Fe5 W1 in P-62m, hexagonal, on the lattice of WNi5 by DFT (PBEsol) -> wavenumber of the lowest-lying optical phonon at the Brillouin zone centre (negative if imaginary) 147.2 cm^-1
ordered Cd0.25Zn0.75Se in P-4m2, tetragonal, -0.75% biaxial strain in the (110) plane by r2SCAN meta-GGA -> wavenumber of the lowest-lying optical phonon at the Brillouin zone centre (negative if imaginary) 44.30 cm^-1
Ca4 O7 Se1 Sn2 in Pm, monoclinic by MACE-MPA-0 (machine-learned potential) -> wavenumber of the lowest-lying optical phonon at the Brillouin zone centre (negative if imaginary) 69.57 cm^-1
Cu1 F2 Na1 in P6_3/mmc, hexagonal by DFT (PBEsol) -> wavenumber of the lowest-lying optical phonon at the Brillouin zone centre (negative if imaginary) -92.63 cm^-1, R at 589 nm 5.822 %, real refractive index (589 nm) 1.611, optical extinction coefficient at a wavelength of 589 nm 0.160, real refractive index (193 nm) 1.590, optical extinction coefficient at a wavelength of 193 nm 0.617
C1 Hf2 N4 in P-3m1, trigonal by BEEF-vdW -> wavenumber of the lowest-lying optical phonon at the Brillouin zone centre (negative if imaginary) 112.4 cm^-1
ordered Sn0.375Si0.125Ge0.5 in Pmm2, orthorhombic, at 3 GPa by DFT (PBEsol) -> wavenumber of the lowest-lying optical phonon at the Brillouin zone centre (negative if imaginary) 28.11 cm^-1
Ag1 Cu1 F6 in R-3, rhombohedral by HISS -> wavenumber of the lowest-lying optical phonon at the Brillouin zone centre (negative if imaginary) 119.3 cm^-1
F6 Ga1 Y1 in Fm-3m, cubic by r2SCAN meta-GGA -> wavenumber of the lowest-lying optical phonon at the Brillouin zone centre (negative if imaginary) -30.45 cm^-1, average electronic part of the relative permittivity 1.965, directionally averaged long-wavelength refractive index 1.402, double refraction (ne − no) 0.000
La2 Ni1 P2 in I4/mmm, tetragonal, +3% biaxial strain in the (100) plane by r2SCAN meta-GGA -> wavenumber of the lowest-lying optical phonon at the Brillouin zone centre (negative if imaginary) 62.26 cm^-1
NbNi3 in Pmmn, +1.6% biaxial strain in the (010) plane, other dimensions held by DFT (PBEsol) -> wavenumber of the lowest-lying optical phonon at the Brillouin zone centre (negative if imaginary) 133.6 cm^-1
Zr4RuPd in P4/mmm by DFT (PBEsol) -> wavenumber of the lowest-lying optical phonon at the Brillouin zone centre (negative if imaginary) 77.26 cm^-1, ρph(300 K) in the ab plane 24.60 μΩ cm, ρph(300 K) along c 46.96 μΩ cm, λ 0.526, average distance an electron travels between collisions at room temperature 5.258 nm
Ca2Zn4B4ON in Cmmm by PET-OMat-S (machine-learned potential) -> wavenumber of the lowest-lying optical phonon at the Brillouin zone centre (negative if imaginary) 61.24 cm^-1
ordered BeMgS0.5Te1.5 in P-4m2, tetragonal by MACE-MPA-0+D3(BJ) (machine-learned potential) -> wavenumber of the lowest-lying optical phonon at the Brillouin zone centre (negative if imaginary) 14.94 cm^-1
NiCuAs in F-43m by DFT (PBEsol) -> wavenumber of the lowest-lying optical phonon at the Brillouin zone centre (negative if imaginary) 168.2 cm^-1
chalcopyrite CuGaSe2 in I-42d, tetragonal, -0.5% biaxial strain in the (100) plane by HISS -> wavenumber of the lowest-lying optical phonon at the Brillouin zone centre (negative if imaginary) 67.40 cm^-1
CoPtSe4 in P2/m, +1.5% uniaxial strain along [010] by r²SCAN+rVV10 -> wavenumber of the lowest-lying optical phonon at the Brillouin zone centre (negative if imaginary) 114.7 cm^-1